DFT results

Formula  System  Theory  Remark  Base-10 logarithm of the per-site net rate in s⁻¹ at 150 °C, assuming no competing reactions  Base-10 logarithm of the per-site net rate in s⁻¹ at 250 °C, assuming no competing reactions  Base-10 logarithm of the per-site net rate in s⁻¹ at 350 °C, assuming no competing reactions  Base-10 logarithm of the per-site net rate in s⁻¹ at 450 °C, assuming no competing reactions
aminated monoclinic HfO2(001) surface with 3.8 NH2 and 3.8 OH groups per nm² (all in bridging sites)  reaction Ru(tmm)(CO)3 → Ru(tmm)(CO)2* + CO (Ru(tmm)(CO)3 = tricarbonyl(trimethylenemethane)ruthenium), 10 Pa gas pressure, 1.06 nm² cell  transition-state theory on HSE06-D3(BJ)//r²SCAN+rVV10  r2SCAN+rVV10 missed its lab check on sticking probabilities; a lower path may exist; a lower, reacted state exists; the slab has a lower form  -11.4  -9.2  -7.6  -6.5